DFT results

We ran HISS on the H interstitial near the amorphous HfO2/monolayer WS2 interface (0.4 Å inside 1L WS2 from interface #2, 1 O neighbours at charge +1, 1 Hf neighbours at charge -1) (remark: one site in one model; a metastable level in HSE06; the same calculation in HSE06 missed its lab check) and found that its thermodynamic charge transition level ε(0/-1) relative to the valence band maximum of monolayer WS2 is 1.32 eV.